DFT results

| compound | space group | theory | magnetization M [μB/atom] |
|---|---|---|---|
| Cs4Pb4Sn5 | I4mm | r2SCAN | 0.00 |